DFT results

At the DFT (r2SCAN) level, CuCa$_{2}$LiP$_{2}$ (Pnma, No. 62) shows a static k value of 21.9. According to r2SCAN+rVV10, AgCs$_{2}$PS$_{4}$ (C2, No. 5) has a total magnetic moment per atom of 0.00 μB/atom. According to r2SCAN+rVV10, ZrBrCl (R3m) has an E$_{f}$ of -1.77 eV per atom. According to DFT (r2SCAN), PbHgTb (P$\bar{6}$2m, No. 189) has an E$_{f}$ of -0.39 eV per atom. At the DFT (r2SCAN) level, hexagonal Pd$_{2}$Ge (P$\bar{6}$2m, No. 189) shows a solar absorptance α$_{s}$ (flat surface) of 43 %, a plasmonic quality factor −ε$_{1}$/ε$_{2}$ at 633 nm of 0.00, a reflectivity at 633 nm of 54 %, a T$_{vis}$ (daylight, 10 nm thick film) of 18 %, a polarization contrast in reflectance at 633 nm of 1 points and a mean interband contribution to Im ε between 800 and 2500 nm of 20.3. At the r2SCAN+rVV10 level, Nb$_{2}$AgLiO$_{6}$ (Cc, No. 9) shows a volumetric mass density of 5.84 g/cc, an energy above the convex hull of competing phases of 26 meV/atom and an E$_{coh}$ of 5.99 eV per atom. At the hybrid DFT (HSE06) level, Ca3SnH2 (Cmcm) shows a computed energy band gap of 0.56 eV. According to optB86b-vdW, double perovskite AuAgCs$_{2}$Cl$_{6}$ (I4/mmm, No. 139) has a volumetric mass density of 4.51 g/cc and an energy above the convex hull of competing phases of -12 meV/atom. According to DFT (r2SCAN), AuMgAc$_{2}$O$_{6}$ (C2/m, No. 12) has a total magnetic moment per atom of 0.00 μB/atom. At the DFT (r2SCAN) level, Al$_{3}$ZnCa (I4mm, No. 107) shows a total magnetic moment per atom of 0.00 μB/atom. At the r2SCAN+rVV10 level, AcK$_{3}$I$_{6}$ (C2, No. 5) shows a V/N of 48.9 Å³/atom. According to DFT (r2SCAN), half-Heusler BiPdZr (element: Pd) has a mean screening shift of the Pd 3d5/2 core level of 0.69 eV. According to DFT (r2SCAN), KV$_{3}$O$_{12}$SeTe (P6$_{3}$, No. 173) has an E$_{f}$ of -1.99 eV per atom. At the DFT (r2SCAN) level, BaH2SiP4O14 (P-1) shows a total magnetic moment per atom of 0.00 μB/atom. At the the Bethe-Salpeter equation (on r2SCAN's bands) level, GeSF$_{2}$ (Cmc2$_{1}$, No. 36) shows a BSE-calculated electron–hole binding energy of the lowest-lying spin-singlet exciton of 1.995 eV, an E(first bright exciton) − E(S$_{1}$) of 1543 meV, a total oscillator strength of the lowest bright exciton of 5.98 per nm³, an oscillator strength of the first bright exciton along its strongest polarization direction of 18.0 per nm³ and a ΔE$_{ST}$ of 380.8 meV. According to DFT (r2SCAN), Ce2N2Te (P-3m1) has a total magnetic moment per atom of 0.00 μB/atom.